Simulation summary

formula; space group; theory; formation energy [eV/atom]
BaPb2P2O8; R3m; RPA@r2SCAN; -2.41
Y2Cu4Sb5 (yttrium copper antimonide); I4/mmm, #139; r2SCAN+rVV10; -0.48
ordered Mg0.6Hg0.4Se0.4Te0.6; Imm2, #44; optPBE-vdW; -0.63
In4AlNSb4; R3m, #160; DFT (PBEsol); 0.06